Computed values

We ran HSE06 on r2SCAN geometries (VASP) on B on C's site at the intrinsic stacking fault on (111) in SiC [F-43m] (charge -1, relative to its site in the bulk on the polar fault's lower-energy side) (remark: not checked against measurements; uncertain by about 0.01 eV from the potential step across the fault) and found that its site energy at 0.3 Å from the fault center toward the anion face (hexagonal stacking) is 0.063 eV, its E_site at d = 2.2 Å from the fault center (cation-face side, hexagonal layer) is 0.222 eV and its site energy at 2.8 Å from the fault center toward the anion face (cubic stacking) is -0.039 eV.